DFT (PBEsol) run on Sr2PtH4 (space group I4/mmm) finished: elastic constant C13 = 26.93 GPa, elastic constant C33 = 89.51 GPa, elastic constant C44 = 21.88 GPa, νH = 0.263, longitudinal wave speed cL in a polycrystal = 3.640 km s⁻¹, transverse acoustic velocity vT in polycrystalline form = 2.065 km s⁻¹
hybrid DFT (HSE06) run on MoPdZn2 (space group P4/mmm) finished: elastic constant C13 = 131.0 GPa, elastic constant C33 = 211.9 GPa, elastic constant C44 = 94.03 GPa, νH = 0.339, longitudinal wave speed cL in a polycrystal = 5.073 km s⁻¹, transverse acoustic velocity vT in polycrystalline form = 2.502 km s⁻¹
DFT (PBEsol) run on RuNi3 (space group I4/mmm, no. 139) finished: elastic constant C13 = 210.6 GPa, elastic constant C33 = 371.6 GPa, elastic constant C44 = 167.5 GPa, νH = 0.306, longitudinal wave speed cL in a polycrystal = 6.378 km s⁻¹, transverse acoustic velocity vT in polycrystalline form = 3.371 km s⁻¹
DFT (PBEsol) run on Nb2MoRu (space group P4/mmm, no. 123) finished: elastic constant C13 = 159.4 GPa, elastic constant C33 = 427.9 GPa, elastic constant C44 = 85.06 GPa, νH = 0.316, longitudinal wave speed cL in a polycrystal = 6.210 km s⁻¹, transverse acoustic velocity vT in polycrystalline form = 3.221 km s⁻¹